Computed values

Zr₄GaSi, film with its surfaces parallel to the (101) planes, ≈8-Å-thick layer with the outermost Ga substituted by Sn, indices in the ordered crystal's lattice basis; optPBE-vdW; density of states within about 0.2 eV of the Fermi level: 0.888 states/eV per atom
MnFe [P-6m2], (11-20) surface, 8.5 Å film; r2SCAN meta-GGA; density of states within about 0.2 eV of the Fermi level: 1.252 states/eV per atom; spin polarisation near the Fermi level: -1.13 %; largest spin moment on one atom: 3.832 μB
Yb5Si3 [P63/mcm], (10-11) surface, 11.9 Å film; DFT (PBEsol); density of states within about 0.2 eV of the Fermi level: 3.897 states/eV per atom
Sr₂Ir [Fm3̄m]; r²SCAN+D3(BJ)-ATM; density of states within about 0.2 eV of the Fermi level: 0.879 states/eV per atom; mean Fermi velocity: 3.579 10⁵ m/s
Sr₃Mg₂Zn₇(100) surface [C2/m], 9.3 Å thick film; r2SCAN meta-GGA; density of states within about 0.2 eV of the Fermi level: 0.545 states/eV per atom
HfZr₂Ga₂(100) surface [P4/mbm], 10.8 Å thick film; HSE06 hybrid DFT; density of states within about 0.2 eV of the Fermi level: 0.872 states/eV per atom
Ti₄FeRh(110) surface [P4/mmm], 6.4 Å thick film; r2SCAN meta-GGA; density of states within about 0.2 eV of the Fermi level: 1.099 states/eV per atom
η-AuSn₄(010) surface [Ccce], 17.6 Å thick film; DFT (PBEsol) (remark: doubtful); density of states within about 0.2 eV of the Fermi level: 0.498 states/eV per atom
LaHfAs2 [R-3m], (11-20) surface, 10.0 Å film; DFT (PBEsol); density of states within about 0.2 eV of the Fermi level: 0.363 states/eV per atom
MgAg₃Zn₃(101̄0) surface [P6₃/m], 13.0 Å thick film; DFT-LDA; density of states within about 0.2 eV of the Fermi level: 0.294 states/eV per atom
Pt8Al [I4/mmm], (100) surface, 8.3 Å film; r2SCAN meta-GGA; density of states within about 0.2 eV of the Fermi level: 1.125 states/eV per atom
D019 MoIr₃(0001) surface, 8.7 Å thick film; HSE06 hybrid DFT; density of states within about 0.2 eV of the Fermi level: 0.513 states/eV per atom
Zr₃Ti₂N₅ [Immm]; HSE12s; density of states within about 0.2 eV of the Fermi level: 0.302 states/eV per atom
Zr₅Ru₄Ni [P4/mmm]; DFT-LDA; density of states within about 0.2 eV of the Fermi level: 0.634 states/eV per atom
Nb3B2 [P4/mbm]; HISS; density of states within about 0.2 eV of the Fermi level: 0.211 states/eV per atom
TaAu [P4/mmm]; DFT-LDA; density of states within about 0.2 eV of the Fermi level: 0.724 states/eV per atom; mean Fermi velocity: 5.958 10⁵ m/s
Nb₅Pt₄Cu(110) surface [P4/mmm], 7.9 Å thick film; HSE06 hybrid DFT (remark: doubtful); density of states within about 0.2 eV of the Fermi level: 0.734 states/eV per atom
TiRuSi(010) surface [Pnma], 7.9 Å thick film; DFT-LDA; density of states within about 0.2 eV of the Fermi level: 0.827 states/eV per atom
La₂Pd₂Ge [P4/mbm]; r2SCAN meta-GGA; density of states within about 0.2 eV of the Fermi level: 0.572 states/eV per atom
Au₂Pd₃Sn₂(001) surface [C2/m], 13.0 Å thick film; r²SCAN+SOC; density of states within about 0.2 eV of the Fermi level: 0.366 states/eV per atom
Ti3VC2N2 [C2/m]; r2SCAN meta-GGA; density of states within about 0.2 eV of the Fermi level: 0.462 states/eV per atom
Ca₄Mg(001) surface [P4̄2₁c], 11.5 Å thick film; HSE06 hybrid DFT; density of states within about 0.2 eV of the Fermi level: 0.834 states/eV per atom
YTaAl(100) surface [P4/nmm], 8.1 Å thick film; optB86b-vdW; density of states within about 0.2 eV of the Fermi level: 1.097 states/eV per atom
Mo2CoB2 [Immm], (100) surface, 6.3 Å film; r2SCAN meta-GGA; density of states within about 0.2 eV of the Fermi level: 0.611 states/eV per atom